{"formula": "ordered Hf0.8Zr0.2C", "sg": "R-3m", "xc": "PET-OMAD-S (machine-learned potential)", "elastic constant C44 [GPa]": 181.4, "Voigt-Reuss-Hill Poisson ratio ν_VRH": 0.216, "polycrystalline longitudinal elastic wave velocity vl [km s⁻¹]": 6.102, "polycrystalline shear wave velocity [km s⁻¹]": 3.671, "elastic-constant Debye temperature TD [K]": 523.0}